At the RPBE on r2SCAN geometries level, an extra Ta atom in amorphous Ta50Si20N30 (relaxed from the largest voids, mean over sites) (remark: not checked against measurements; a learned potential made the glass) shows a solution energy with bulk tantalum as the reference state of 0.09 eV. According to optB86b-vdW on r2SCAN geometries, Nb replacing Al (Nb_Al) in scandium trialuminide (Al3Sc) (space group #221) (remark: not checked against measurements) has a heat of solution of niobium (references: bulk Nb and bulk Al) of 1.03 eV. According to r2SCAN+rVV10 on r2SCAN geometries, interstitial Mo in amorphous La2O3 (charge state +6, EF at midgap, averaged over the lowest-energy site of each cell) (remark: not checked against measurements; a learned potential made the glass; the glass settled further in some cells) has a solution energy with bulk molybdenum as the reference state of -0.05 eV and an E_sol (ref. free Mo atom) of -6.03 eV. At the rev-vdW-DF2 on r2SCAN+rVV10 geometries level, one CO2 molecule in densified glassy SiO2 (deepest energy well in a single cell, centered 2.66 Å from the closest atom of the undisturbed matrix, with a closest contact of 2.73 Å between C and O) (remark: not checked against measurements; the glass is a bond-switching model) shows a gas insertion energy E_ins (w.r.t. the free gas, negative for binding) of -0.11 eV. At the PBEsol on rescaled r2SCAN geometries level, oxygen trapped by the nitrogen vacancy in tantalum mononitride (TaN) (space group #187) (O coordinated by 6 Ta and 8 N, vacancy formation energy included, O from H2O releasing H2, removed N referenced to elemental N) (remark: not checked against measurements) shows a heat of solution without zero-point correction of 2.09 eV and an energy of solution corrected for zero-point vibrations using r2SCAN frequencies of 1.88 eV. At the rev-vdW-DF2 on r2SCAN+rVV10 geometries level, one HCl molecule in non-crystalline Si4O5N2 (deepest energy well in a single cell, centered 3.14 Å from the closest atom of the undisturbed matrix, with a closest contact of 1.89 Å between H and O) (remark: not checked against measurements; a learned potential made the glass; for the intact gas, which may also react with the glass) shows a gas insertion energy E_ins (w.r.t. the free gas, negative for binding) of -0.44 eV. At the RPBE on r2SCAN geometries level, a Ru interstitial defect (Ru_i) in tungsten disilicide (WSi2) (space group #139) (remark: not checked against measurements; may not be converged with the cell's size) shows an impurity formation energy of Ru with μ_Ru = E_bulk(Ru) of 4.93 eV. At the r2SCAN+rVV10 level, one NO molecule in hydrogenated amorphous silicon carbide (SiC:H) with 42% H (modelled as Si40C44H60) (at one cell's lowest site, centred 2.91 Å from the nearest atom of the undisturbed glass, closest contact O to H 2.60 Å) (remark: not checked against measurements; the glass is a bond-switching model; the search can miss sites where the gas takes an electron or reacts) shows a gas insertion energy E_ins (w.r.t. the free gas, negative for binding) of -0.37 eV and a zero-point correction to the dissolution energy of 0.02 eV. According to optB86b-vdW on r2SCAN geometries, Mn replacing W (Mn_W) in tungsten mononitride (WN) (space group #221) (chemical-potential range limited by precipitation of the pure elements or by vacancies forming spontaneously, without other compounds as competing phases) (remark: not checked against measurements) has a solution energy of Mn under W-rich conditions, relative to bulk Mn of 0.88 eV and a solution energy of Mn under N-rich conditions, relative to bulk Mn of -0.21 eV. According to RPBE on rescaled r2SCAN geometries, vacancy-trapped nitrogen in vanadium (V) (space group #229) (N adjacent to 5 V, relative to the vacancy-free host and N2 gas) (remark: not checked against measurements; run without spin, though r2SCAN would give the crystal moments; a site further from the vacancy may bind it more) has a heat of solution without zero-point correction of -0.03 eV and an energy of solution corrected for zero-point vibrations using r2SCAN frequencies of 0.00 eV. According to PBEsol on r2SCAN geometries, an extra Cu atom in amorphous W2N (relaxed from the largest voids, mean over sites) (remark: not checked against measurements; a learned potential made the glass; the glass settled further at some sites) has a solution energy with bulk copper as the reference state of 0.68 eV. At the optB86b-vdW on r2SCAN geometries level, a Si interstitial defect (Si_i) in titanium diboride (TiB2) (space group #191) (remark: not checked against measurements; may not be converged with the cell's size; it pushes an atom of B off its site) shows an impurity formation energy of Si with μ_Si = E_bulk(Si) of 8.22 eV. According to RPBE on rescaled r2SCAN geometries, F trapped at a vacancy of Al in RhAl (space group Pm-3m) (F next to 8 Rh and 6 Al, including the vacancy's formation, F taken from F2 gas, removed Al referred to the pure element) (remark: not checked against measurements) has a heat of solution without zero-point correction of 1.43 eV and an energy of solution corrected for zero-point vibrations using r2SCAN frequencies of 1.42 eV. According to RPBE on r2SCAN geometries, an extra Ta atom in amorphous Ta75Si25 (relaxed from the largest voids, mean over sites) (remark: not checked against measurements; a learned potential made the glass) has a solution energy with bulk tantalum as the reference state of 1.43 eV. According to r2SCAN+rVV10 on r2SCAN geometries, an extra Ru atom in amorphous silicon oxycarbide with 9% C and no H (charge +2, Fermi level at mid-gap, mean over cells' lowest sites) (remark: not checked against measurements; the glass is a bond-switching model) has a solution energy with bulk ruthenium as the reference state of 5.99 eV and an E_sol (ref. free Ru atom) of -0.68 eV. According to DFT-r2SCAN, interstitial Ru in amorphous Si2N2O (charge state +1, EF at midgap, averaged over the lowest-energy site of each cell) (remark: not checked against measurements; a learned potential made the glass; the guest binds to a flaw of the glass in some cells; the glass settled further in some cells) has a solution energy with bulk ruthenium as the reference state of 3.57 eV and an E_sol (ref. free Ru atom) of -2.70 eV. According to rev-vdW-DF2 on r2SCAN+rVV10 geometries, one H2 molecule in hydrogenated amorphous silicon carbonitride (SiCN:H) with 39% H (modelled as Si36N22C28H54) (at one cell's lowest site, centred 2.4 Å from the nearest atom of the undisturbed glass, closest contact H to H 2.39 Å) (remark: not checked against measurements; the glass is a bond-switching model) has a gas insertion energy E_ins (w.r.t. the free gas, negative for binding) of -0.14 eV. At the PBEsol on r2SCAN geometries level, interstitial Au in Mo2N (space group I41/amd) (remark: not checked against measurements; the host's order may not be its lowest; the perfect host can distort, which makes this less sure; a lower, rearranged form of the interstitial may be missing) shows an impurity formation energy of Au with μ_Au = E_bulk(Au) of 5.67 eV. According to PBEsol on r2SCAN geometries, Rh replacing Cu (Rh_Cu) in copper dialuminide (CuAl2) (space group #140) (chemical-potential range limited by precipitation of the pure elements or by vacancies forming spontaneously, without other compounds as competing phases) (remark: not checked against measurements) has a solution energy of Rh under Cu-rich conditions, relative to bulk Rh of -1.53 eV and a solution energy of Rh under Al-rich conditions, relative to bulk Rh of -2.05 eV. At the r2SCAN on r2SCAN+rVV10 geometries level, one Ne atom in Si27C18O45H54 model of porous organosilicate glass (SiCOH) with two methyls for every three silicon atoms (deepest energy well in a single cell, centered 2.69 Å from the closest atom of the undisturbed matrix, with a closest contact of 2.75 Å between Ne and H) (remark: not checked against measurements; the glass is a bond-switching model) shows a gas insertion energy E_ins (w.r.t. the free gas, negative for binding) of -0.05 eV. According to PBE0-D3(BJ) on r2SCAN+rVV10 geometries, one Ne atom in non-crystalline TiO2 (deepest energy well in a single cell, centered 2.43 Å from the closest atom of the undisturbed matrix, with a closest contact of 2.56 Å between Ne and O) (remark: not checked against measurements; a learned potential made the glass) has a gas insertion energy E_ins (w.r.t. the free gas, negative for binding) of 0.31 eV. At the RPBE on r2SCAN geometries level, W replacing Ta (W_Ta) in tantalum hemicarbide (Ta2C) (space group #164) (remark: not checked against measurements) shows a heat of solution of tungsten (references: bulk W and bulk Ta) of 0.82 eV. According to r2SCAN+rVV10 on rescaled r2SCAN geometries, fluorine trapped by the nitrogen vacancy in titanium mononitride (TiN) (space group #225) (F coordinated by 6 Ti and 12 N, vacancy formation energy included, F from HF releasing H2, removed N referenced to elemental N) (remark: not checked against measurements) has a heat of solution without zero-point correction of 2.65 eV and an energy of solution corrected for zero-point vibrations using r2SCAN frequencies of 2.58 eV. At the DD-PBE0 on r2SCAN geometries level, interstitial Y in amorphous Si4O5N2 (charge state +3, EF at midgap, averaged over the lowest-energy site of each cell) (remark: not checked against measurements; a learned potential made the glass) shows an E_sol (ref. free Y atom) of -3.85 eV.